First-principles data

We ran HSE06 on CuCrW₂O₈ (space group #15) and found that its computed bandgap energy is 1.64 eV.

When Ca₂Si₃ (space group #63) is calculated with r2SCAN, the computed bandgap energy is 0.00 eV.

We ran HSE06 on K₂SrCdBi₂ (space group #26) and found that its computed bandgap energy is 0.22 eV.

We ran HSE06 on Ba2TmRuO6 (space group Fm-3m) (remark: 4f levels left out) and found that its computed bandgap energy is 2.17 eV.

We ran HSE06 on Na₃CePa₂Se₆ (space group #12) and found that its computed bandgap energy is 0.00 eV.

When TlPm(SeO₃)₂ (space group #15) is calculated with HSE06 (remark: 4f levels left out), the computed bandgap energy is 4.81 eV.

When AgTi₂S₄ (space group #227) is calculated with HSE06, the computed bandgap energy is 0.00 eV.

We ran r2SCAN on ordered Rb₀.₅K₁.₅RuO₄ (space group #164) and found that its computed bandgap energy is 1.27 eV.

When CsInNpCl₆ (space group #149) is calculated with HSE06, the computed bandgap energy is 2.36 eV.

We ran r2SCAN on Nb₁₀Si₇ (space group #162) and found that its computed bandgap energy is 0.00 eV.

When HgNpVI₆ (space group #149) is calculated with HSE06, the computed bandgap energy is 1.07 eV.

We ran r²SCAN+U on Ag₃Ni₃TeO₈ (space group #12) and found that its computed bandgap energy is 0.00 eV.

We ran r2SCAN on Zr₃CoNiPtAl₃ (space group #174) and found that its computed bandgap energy is 0.00 eV.

When CaFe3Si2 (space group P6/mmm) is calculated with HSE06, the computed bandgap energy is 0.00 eV.

When Ba₂OsO₆ (space group #225) is calculated with r2SCAN, the computed bandgap energy is 1.38 eV.

When Ba₄Co₆F₁₉ (space group #5) is calculated with HSE06, the computed bandgap energy is 2.03 eV.